monoclinic HfO2 [P21/c], Sc on Hf's site next to interstitial H, charge -1, spin 1/2, about C1 symmetry, nucleus: Hf with 7 O at 2.08 to 2.24 Å, 3.34 Å from the atom with the most spin / DFT-HSE06 (remark: hardly checked against measurements for such a metal; this charge is never the stable one; the orbital term is left out, and may be large; the isotropic part lacks core polarization) / isotropic ¹⁷⁷Hf hyperfine coupling a: -13.6 MHz / axial ¹⁷⁷Hf hyperfine coupling b (A∥ = a + 2b): 4.54 MHz